Calculated properties

Crystal & Symmetry & Case & Theory & Mean electron effective mass [m_e] \\
\hline
trigonal MgZn$_{7}$S$_{6}$Se$_{2}$ & P3m1 & -3% biaxial strain parallel to (0001) & r2SCAN & 0.19 \\